Simulation summary

NbPtSeSTe2, sheet; r2SCAN; mean density of states in a window of roughly ±0.4 eV centred on EF: 0.481 states/eV per atom; ΔE_mix vs. isostructural 2D NbPtSe₂Te₂ and 2D NbPtS₂Te₂: 3.584 meV per atom
TiTa₂Nb₃Ru₆ (I4mm), neutral Ta monovacancy (next to 1 Nb, 8 Ru, 4 Ta and 1 Ti), 24-atom supercell; MS0 (remark: doubtful: the average over energy may be far from the value at the Fermi level itself, and can even change the other way); mean density of states in a window of roughly ±0.4 eV centred on EF: 0.661 states/eV per atom
SrPtZn (P4/nmm); PBEsol; mean density of states in a window of roughly ±0.4 eV centred on EF: 0.374 states/eV per atom
Y₆SiAs₂Se₃ (C2/m); HSE06; mean density of states in a window of roughly ±0.4 eV centred on EF: 0.247 states/eV per atom